DFT results

reaction Al(CH3CH(CH2)CH3)(iPr-amd)* → Al(iPr-amd)* + CH3CH(CH2)CH3* on Al/Ni-terminated NiAl(110), iPr-amd: N,N'-diisopropylacetamidinate | r2SCAN+rVV10//rev-vdW-DF2 (remark: the same calculation in rev-vdW-DF2 missed its lab check) | E$_{TS}$ − E$_{IS}$, with the adsorbed reactant as initial state: 0.64 eV
the gas-phase ligand exchange TiF4 + SiCl4 → TiClF3 + SiCl3F | PW6B95-D3(BJ)//ωB97X-D3(BJ) (remark: not checked against measurements) | enthalpic barrier at 298 K from infinitely separated reactants along the singlet reaction path: 72.3 kJ mol⁻¹